Calculated properties

| crystal | system | method | remark | per-cell infrared absorption intensity summed over x and y in the surface plane [km/mol] |
|---|---|---|---|---|
| amorphous SiO$_{2}$ surface model (OH coverage = 4.1 nm⁻²) | band of the symmetric N-C stretch of CH3 bonded to N (2 modes per cell) at the reacting site before the step O-H* + O-Hf(C5H5)(NMe2)2* → (O)2Hf(C5H5)(NMe2)* + HNMe2 (earlier: HfCp(NMe2)3 binds at O-H and loses NMe2 as HNMe2), cell area 1.5 nm² | GGA-PBEsol | not checked against measurements; one small patch, and a learned potential made the glass; rough, from few k-points | 440 |